{"compound": "GdLaPd4", "space_group": "F-43m, #216", "method": "DFT (PBEsol)", "formation energy from the elements [eV atom⁻¹]": -0.80}
{"compound": "TiMoN", "space_group": "R3m", "method": "SevenNet-0 (machine-learned potential)", "formation energy from the elements [eV atom⁻¹]": -0.98}
{"compound": "KLaO2", "space_group": "R-3m, #166", "method": "MACE-MPA-0 (machine-learned potential)", "formation energy from the elements [eV atom⁻¹]": -2.80}
{"compound": "TaNbC2", "space_group": "P-6", "method": "r2SCAN meta-GGA", "formation energy from the elements [eV atom⁻¹]": -0.23}
{"compound": "NiCuMg", "space_group": "P3m1", "method": "DFT (PBEsol)", "formation energy from the elements [eV atom⁻¹]": 0.13}
{"compound": "η-Cu2In", "space_group": "P63/mmc", "experiment": "formation enthalpy = -24 kJ/mol, or -0.0829 eV/atom (η)", "method": "PET-OMat-S (machine-learned potential)", "formation energy from the elements [eV atom⁻¹]": 0.09}
{"compound": "Hg2Si2S3Te3", "space_group": "C2/m", "method": "r2SCAN+rVV10", "remark": "doubtful: it includes the strain energy of another functional's geometry", "formation energy from the elements [eV atom⁻¹]": -0.06}
{"compound": "CaSrTi2O6", "space_group": "Amm2, #38", "method": "DFT (PBEsol)", "formation energy from the elements [eV atom⁻¹]": -3.25}
{"compound": "Sn2GeSiO8", "space_group": "P2/m", "method": "DFT (PBEsol)", "formation energy from the elements [eV atom⁻¹]": -1.95}
{"compound": "ordered In0.5Ga0.5P", "space_group": "R-3m, #166", "method": "r2SCAN meta-GGA", "formation energy from the elements [eV atom⁻¹]": -0.04}
{"compound": "Ta2TiN3", "space_group": "P-6, #174", "method": "PET-OMat-S (machine-learned potential)", "formation energy from the elements [eV atom⁻¹]": -1.31}
{"compound": "LaMn2Ag3", "space_group": "P6/mmm, #191", "method": "MACE-MPA-0 (machine-learned potential)", "formation energy from the elements [eV atom⁻¹]": 0.08}